| Formula | Space group | System | Method | Result |
|---|---|---|---|---|
| C1 Sc3 Si1 | Pm-3m | neutral oxygen in an interstitial position, vs. pure elements, 40 atoms/cell | r2SCAN+D3(BJ) | formation energy E_f -4.47 eV |
| Ag1 Cu2 Fr3 Sb2 | C2/m | - | HSE06 | calculated Eg 1.75 eV |